| formula | space group | case | method | remark | result | lab value |
|---|---|---|---|---|---|---|
| Cs2ZrCl6 | Fm-3m | (110) surface, 14.6 Å film | SevenNet-l3i5 (machine-learned potential) | - | surface energy 0.05 J/m² | - |
| Pd5Si | Cmcm | Al substituting for Si, 1 in 6 | r²SCAN | - | density of states within about 0.4 eV of the Fermi level 0.660 states/eV per atom | - |
| K2NbCl6 | P4/mnc | I substituting for Cl (1-fold site), 1 in 24 | PBEsol | - | substitution energy 0.97 eV | - |
| Y2RhAl4Ge2 | I4/mmm, no. 139 | - | mTASK | - | density of states within about 0.2 eV of the Fermi level 0.206 states/eV per atom | - |
| Hf4TiMoSi4 | P4/m, no. 83 | - | r²SCAN | - | density 9.594 g/cm³; mean distance to the nearest neighbour 2.553 Å; lattice constant a 6.719 Å; lattice constant c 3.719 Å; mean distance from Hf to its 4 nearest neighbours 2.705 Å; mean distance from Ti to its 4 nearest neighbours 2.635 Å | - |
| Ta2MoSe4Te2 | P3m1, no. 156 | Sb substitutional on Te (site 2 of 2), 1 out of 8 | optB86b-vdW | doubtful: the cells may differ in a second way, such as a distortion that only some of them made, so their differences needn't come from the stated change | density of states within about 0.4 eV of the Fermi level 0.604 states/eV per atom | - |
| LaNiGe2 | Cmcm | - | LDA | doubtful: it includes the strain energy of another functional's geometry | formation energy -0.83 eV per atom | - |
| Sc3UCo6Ge2 | P3m1, no. 156 | - | PBEsol | - | density of states within about 0.4 eV of the Fermi level 1.115 states/eV per atom | - |
| chalcopyrite CdSiP2 | - | - | r²SCAN | - | hole mass (harmonic mean over directions) 0.295 m_e | hole mass 0.7 m_e (chalcopyrite) |
| FeIrPt6 | I4/mmm, no. 139 | (100) surface plane, t_film = 9.6 Å | LDA | doubtful: it includes the strain energy of another functional's geometry | surface energy 2.90 J/m² | - |
| RbAlS2 | Ama2, no. 40 | (110) surface plane, t_film = 13.1 Å | LDA | - | electron affinity 2.98 eV | - |
| Ga3TeSeS | Cm, no. 8 | 2D sheet, 2 monolayers | HISS+SOC | doubtful | electron affinity 3.35 eV | - |
| B2 BeCu | - | (110) surface plane, t_film = 20.7 Å | r2SCAN+D4 | - | work function 5.14 eV | - |
| CsMnBr3 | P63/mmc | neutral Br vacancy, 30-atom cell | N12 | not the ground state | net spin moment of the cell 29 μB; largest spin moment on one atom 4.249 μB | - |
| 2H-WS2 | P63/mmc, no. 194 | 2D sheet, 2 monolayers | LDA | - | calculated smallest direct gap 1.878 eV | bulk WS2 (P63/mmc): smallest direct gap 1.98 eV (300 K, A exciton transition energy, exciton binding not added) |
| Zr8N2O3 | C2/m, no. 12 | (110) surface plane, t_film = 16.4 Å | r²SCAN | - | surface energy 2.07 J/m² | - |
| RbLiZnO2 | C2/m, no. 12 | - | GAM | - | hole mass (harmonic mean over directions) 1.490 m_e | - |
| CuAl5 | Pmmm, no. 47 | - | rev-vdW-DF2 | - | density of states within about 0.2 eV of the Fermi level 0.347 states/eV per atom | - |
| In5GaS8 | I-4 | neutral In vacancy (6-fold site), 28-atom cell | r2SCAN+SOC | - | density of states within about 0.4 eV of the Fermi level 0.107 states/eV per atom | - |
| CuAg3Ge2S6 | P1, no. 1 | - | BEEF-vdW | doubtful: it includes the strain energy of another functional's geometry | energy of mixing from Cu2GeS3 and Ag2GeS3 in the Imm2 structure 6.733 meV/atom | - |
| Rb2K2Mg4BiSb3 | I4mm | - | PBEsol0 | - | calculated band gap 2.14 eV | - |
| MnCo3B2 | Fmm2, no. 42 | (110) surface plane, t_film = 5.4 Å | PBEsol+DMFT | - | largest lasting moment of a d shell in the paramagnet 3.556 μB; largest instantaneous moment of a d shell 3.717 μB | - |
| Ca3Ag3As2Sb | P-62m | (10-10) surface, 12.5 Å film | r2SCAN+rVV10 | - | work function 2.33 eV | - |
| TaV3O10 | P-4m2 | - | r2SCAN+rVV10 | - | calculated widest gap near the Fermi level 1.555 eV; calculated gap between filled and empty levels 1.555 eV | - |